formula & space group & case & method & result \\
\hline
Ca2AgAu2 & Immm, #71 & - & r²SCAN & states at Fermi level with spin-orbit coupling 0.42 per eV per atom \\
Fe5Ge & P-3m1, #164 & - & r²SCAN & volume 12.0 Å³/atom \\
RbRhTeO6 & P312, #149 & - & r²SCAN & mean electron effective mass 21.00 m_e \\
Ca2PbUS6 & R3, #146 & - & r²SCAN shifted to the HSE06 gap+SOC & refractive index at long wavelengths 2.73; electronic permittivity 7.44; refractive index at 589 nm 3.25; birefringence at long wavelengths 0.031; birefringence at 589 nm 0.047; onset of direct absorption at 1 per μm 1.45 eV \\
Sc6Ru5Si & Cmmm, #65 & - & r²SCAN & states at the Fermi level per eV per atom of its element (Sc 3d) 0.36; states at the Fermi level per eV per atom of its element (Ru 4d) 0.35; states at the Fermi level per eV per atom of its element (Si 3p) 0.27 \\
Ca2Mg2GeSi & P4mm, #99 & - & HSE & calculated least direct gap 0.50 eV; calculated band gap with spin-orbit coupling 0.45 eV; calculated least direct gap with spin-orbit coupling 0.45 eV \\
RhPdZn6 & P4/mmm, #123 & - & r²SCAN & unscreened plasma energy of free electrons 7.31 eV; least unscreened plasma energy over polarisations 7.14 eV; lowest plasmon 14.27 eV; plasmonic quality −ε1/ε2 at 633 nm 1.4; sunlight absorbed by an opaque piece 28 %; daylight through a 10 nm film 50 % \\
SrCaB12 & P4/mmm, #123 & - & r²SCAN & absorption of a small sphere in water (400 to 700 nm) 3.0 μm²/μm³; absorption of a small sphere in water (700 to 1350 nm) 0.04 μm²/μm³ \\
ScZr2Al & Cmcm, #63 & - & r²SCAN & electrons per atom (filled shells, Sc 3d) 1.8; band centre from the Fermi level (filled shells, Sc 3d) -1.19 eV; electrons per atom (filled shells, Zr 4d) 3.2; band centre from the Fermi level (filled shells, Zr 4d) -1.29 eV; electrons per atom (filled shells, Al 3p) 2.5; band centre from the Fermi level (filled shells, Al 3p) -2.08 eV \\
Ni2ZnIn & Fm-3m, #225 & - & r²SCAN & bulk modulus 151 GPa \\
InSn3I8 & R-3m & - & HSE & calculated least direct gap 0.70 eV \\
Ra3SrPo4 & Cmmm, #65 & - & r²SCAN+rVV10 & formation energy -1.74 eV/atom \\
C7H7BF3KO & Pca21, #29 & - & r²SCAN+rVV10 & mean electron effective mass 4.30 m_e \\
C10H13ClN4O3 & P-1, #2 & - & r²SCAN+SOC & valence spin splitting 0.00 meV; valence spin splitting coefficient α 0.00 eV Å; conduction spin splitting 0.00 meV; conduction spin splitting coefficient α 0.00 eV Å \\
BiNbO4 (bismuth orthoniobate) & C2/c, #15 & - & r²SCAN & elastic constant (C11) 234 GPa; elastic constant (C12) 71.5 GPa; elastic constant (C13) 124 GPa; elastic constant (C22) 194 GPa; elastic constant (C23) 105 GPa; elastic constant (C33) 264 GPa \\
Ru2GeP & P21/c, #14 & Ru-99 Mossbauer data & r²SCAN & mean isomer shift against Ru metal -0.50 mm/s \\